Simulation summary

| crystal | symmetry | method | reflectance at 450 nm [%] | reflectance at 550 nm [%] | reflectance at 633 nm [%] | reflectance at 650 nm [%] |
|---|---|---|---|---|---|---|
| intermetallic YPt2In2 | P-3m1, trigonal | r2SCAN meta-GGA | 53 | 55 | 59 | 59 |
| intermetallic TiAu4Zn | C2/m, monoclinic | r2SCAN meta-GGA | 46 | 51 | 54 | 54 |
| barium copper phosphide Ba2Cu6P3 | P-62m, hexagonal | r2SCAN meta-GGA | 45 | 40 | 42 | 43 |
| intermetallic La6Ir2In | C2/m, monoclinic | r2SCAN meta-GGA | 51 | 54 | 57 | 58 |
| Sr2PtSi2 | C2/m | r2SCAN meta-GGA | 37 | 42 | 37 | 37 |
| niobium molybdenum boride NbMo3B4 | Amm2, orthorhombic | r2SCAN meta-GGA | 49 | 52 | 55 | 56 |
| La2Pt4Sb3As | P-4m2, tetragonal | r2SCAN meta-GGA | 48 | 49 | 48 | 48 |
| Sr2PdIn6 | P-3m1 | r2SCAN meta-GGA | 54 | 61 | 71 | 72 |
| intermetallic Mg6PdPt2 | P-3m1, trigonal | r2SCAN meta-GGA | 58 | 56 | 65 | 68 |
| CaYRh2 | P4/mmm | r2SCAN meta-GGA | 35 | 50 | 57 | 59 |
| intermetallic Li6LaPd2 | P4/mmm, tetragonal | r2SCAN meta-GGA | 51 | 56 | 66 | 68 |
| intermetallic LuMg3Rh4 | R-3m, rhombohedral | r2SCAN meta-GGA | 50 | 53 | 56 | 59 |